Simulation summary

According to r2SCAN+rVV10, CsKTiSe3 [C2/m] has a formation energy from the elements of -1.47 eV/atom.